DFT results

Task: estimate the rev-vdW-DF2//r²SCAN+rVV10 result for the reaction Mo(CO)6 → Mo(CO)5* + CO* at a full inhibitor layer of hexafluoroacetylacetone (enol) (bound by Hhfac → C5HO2F6* + ½ H2; 2.8 per nm²) on TiN (100), bare (1.78 nm² supercell) (remark: not checked against measurements; from a constrained structure, not a true saddle; its electronic state is in doubt).
Answer: activation barrier (from the adsorbed state) 5.27 eV

Task: estimate the transition-state theory on r²SCAN+rVV10 result for the reaction O-H* + Hf(NEtMe)4 → O-Hf(NEtMe)3* + HNEtMe (Hf(NEtMe)4 = tetrakis(ethylmethylamido)hafnium) on Si(100)-(2×1) surface with one OH and one H per dimer and all OH groups aligned on one side of the row (cell footprint 1.18 nm², gas pressure set to 10 Pa) (remark: not checked against measurements; an upper limit).
Answer: Arrhenius activation energy of desorption of the gaseous product (250 °C) 0.79 eV, log10 of the prefactor of desorption of the gaseous product in s⁻¹ (250 °C) 19.3 and log10 of the rate constant of desorption of the gaseous product in s⁻¹ (250 °C) 11.8

Q: What does transition-state theory on r²SCAN+rVV10 give for bis(cyclopentadienyl)dihydridomolybdenum adsorbed on a full inhibitor layer of butanethiol (bound by BuSH → C4H9S* + ½ H2; 6.1 per nm²) on bare W(110) (1.48 nm² cell, gas at 10 Pa) (remark: not checked against measurements; with estimated vibrations)?
A: The log10 of the equilibrium fractional coverage by the intact molecule, ignoring reactions (250 °C) is -10.5.

Q: What does r²SCAN+rVV10 give for the reaction Mo(cht)(CO)2* + H2 → Mo(cht)(CO)2(H2) (which leaves the surface) on non-crystalline HfO2 (OH coverage 6.7 nm⁻²) carrying the Mo(cht)(CO)2* fragment of Mo(cht)(CO)3 → Mo(cht)(CO)2* + CO (1.19 nm² supercell) (remark: not checked against measurements; a higher saddle may lie on the way; one patch of a glass that a learned potential made; the precursor's own reaction is doubtful; the reference surface relaxed to a lower form; the surface rearranged as it relaxed)?
A: The activation barrier (from the adsorbed state) is 0.80 eV and the transition-state energy (relative to the separated reactants) is 0.70 eV.

Q: What does rev-vdW-DF2//r²SCAN+rVV10 give for the reaction Hf(NO3)4 → HfN2O7* + NO2* + NO3* (in which further bonds part too) on clean c-TaN(100), distorted (1.54 nm² supercell) (remark: not checked against measurements; a structure isn't fully relaxed; its electronic state is in doubt; other bonds change too; the ideal slab's distortion is peculiar to this cell)?
A: The reaction energy (from the separated reactants to the adsorbed products) is -12.91 eV.

Q: What does r²SCAN+rVV10 give for the reaction Cl* + RuO4 → RuO4Cl* (bound by one of its O in the place of that Cl) on low-cristobalite SiO2(101) carrying 4.9 surface-bound Cl per nm² (1.63 nm² supercell) (remark: this method missed its lab check on barriers)?
A: The activation barrier (from the adsorbed state) is 1.33 eV and the transition-state energy (relative to the separated reactants) is 0.93 eV.

Q: What does transition-state theory on rev-vdW-DF2//r²SCAN+rVV10 give for the reaction HfCl4 → HfCl4* (between the inhibitors) at a full inhibitor layer of (dimethylamino)trimethylsilane (bound by SiMe3(NMe2) → SiC5H14N* + ½ H2; 2.2 per nm²) on bare Ru(10-10) (0.92 nm² cell, gas at 10 Pa) (remark: not checked against measurements; from a constrained structure, not a true saddle; its electronic state is in doubt; r2SCAN+rVV10's magnetism here may be an artefact; the top may be a constrained point on the way into the layer; with estimated vibrations)?
A: The log10 of the net rate per site in s⁻¹, ignoring competing reactions (150 °C) is 1.8, the log10 of the net rate per site in s⁻¹, ignoring competing reactions (250 °C) is 1.3 and the log10 of the net rate per site in s⁻¹, ignoring competing reactions (350 °C) is 1.0.

Task: estimate the transition-state theory on optB88-vdW//r²SCAN+rVV10 result for the reaction [C6H6N]* + HfCl4 → Cl* + [C6H6N]HfCl3* at a full inhibitor layer of aniline (bound by aniline → C6H6N* + ½ H2; 3.7 per nm²) on bare (110) face of copper (cell footprint 1.08 nm², gas pressure set to 10 Pa) (remark: not checked against measurements; the top may be a constrained point on the way into the layer; with estimated vibrations).
Answer: log10 of the rate constant of the reaction from the adsorbed state in s⁻¹ (250 °C) 6.0

Task: estimate the HSE06-D3(BJ)//r²SCAN+rVV10 result for HfCl4 adsorbed on a full inhibitor layer of aniline (bound by aniline → C6H6N* + H*; 2.7 per nm²), less one molecule per cell, on adsorbate-free amorphous Al2O3 (1.11 nm² supercell) (remark: not checked against measurements; one patch of a glass that a learned potential made).
Answer: molecular adsorption energy (negative if bound) -2.10 eV

Task: estimate the transition-state theory on optB88-vdW//r²SCAN+rVV10 result for the reaction O-H* + RuCpEt(CO)2 → O-Ru(C5H5)(CO)2* + C2H6 (RuCpEt(CO)2 = dicarbonyl(cyclopentadienyl)(ethyl)ruthenium) on wurtzite CoO(0001) with 5.7 bridging OH per nm² (a model of cobalt's native oxide) (1.40 nm² cell, gas at 10 Pa) (remark: r2SCAN+rVV10 missed its lab check on sticking probabilities; this method nearly closes the oxide's gap; with estimated vibrations).
Answer: log10 of the net rate per site in s⁻¹, ignoring competing reactions (150 °C) -11.3, log10 of the net rate per site in s⁻¹, ignoring competing reactions (250 °C) -9.5, log10 of the net rate per site in s⁻¹, ignoring competing reactions (350 °C) -8.3 and log10 of the net rate per site in s⁻¹, ignoring competing reactions (450 °C) -7.3

Task: estimate the optB88-vdW//r²SCAN+rVV10 result for the reaction [C4H9S]* + ZnEt2 → Et* + [C4H9S]ZnEt* (ZnEt2 = diethylzinc) at a full inhibitor layer of butanethiol (bound by BuSH → C4H9S* + ½ H2; 5.9 per nm²), less one molecule per cell, on bare (110) face of molybdenum (1.54 nm² supercell) (remark: not checked against measurements).
Answer: reaction energy (from the separated reactants to the adsorbed products) -0.31 eV

Q: What does transition-state theory on r²SCAN+rVV10 give for HfCl4 adsorbed on a full inhibitor layer of octylphosphonic acid (bound by OctPO3H2 + NH2* → PC8H18O3* + NH3; 4.3 per nm²), less one molecule per cell, on a-Si3N4 with 4.3 NH2/nm² and 4.3 NH/nm² (cell footprint 1.16 nm², gas pressure set to 10 Pa) (remark: not checked against measurements; one patch of a glass that a learned potential made; the reference layer relaxed to a lower form; the slab has a lower form; with estimated vibrations)?
A: The log10 of the equilibrium fractional coverage by the intact molecule, ignoring reactions (250 °C) is -9.9.

Task: estimate the r²SCAN+rVV10 result for the reaction Ge-H* + Si3H8 → Ge-SiH3* + SiH3(SiH3) on 2×1 reconstruction of the Si0.5Ge0.5 (100) surface terminated with one hydrogen per dimerized atom (1.22 nm² supercell) (remark: not checked against measurements; one random arrangement of the alloy).
Answer: reaction energy (from the separated reactants to the adsorbed products) -0.57 eV, reaction energy (from the separated reactants to the separated products) -0.35 eV and desorption energy of the gaseous product 0.22 eV

Task: estimate the ωB97M-V//r²SCAN+rVV10 result for the reaction O-H* + HfCl4 → O-HfCl3* + HCl at a full inhibitor layer of (dimethylamino)trimethylsilane (bound by SiMe3(NMe2) + H* → SiC3H9* + C2H7N; 2.8 per nm²), less one molecule per cell, on hydroxylated w-ZnO(0001) with 5.6 bridging OH nm⁻² (1.44 nm² supercell) (remark: not checked against measurements; the polar slab has an unscreened field).
Answer: reaction energy (from the separated reactants to the separated products) -2.22 eV

Q: What does r²SCAN+rVV10 give for the reaction C6H11O* + H2 → C6H12O + H* at a full inhibitor layer of 3-hexyne (bound by hexyne + H* → C6H11*; 2.7 per nm²) on Mo native oxide, modeled as a-MoO3 with 4.1 OH/nm² (1.46 nm² supercell) (remark: this method missed its lab check on layers' densities and losses; one patch of a glass that a learned potential made)?
A: The activation barrier (from the adsorbed state) is 2.34 eV, the transition-state energy (relative to the separated reactants) is 2.20 eV, the reaction energy (from the separated reactants to the adsorbed products) is 1.07 eV, the reaction energy (from the separated reactants to the separated products) is 1.75 eV and the desorption energy of the gaseous product is 0.67 eV.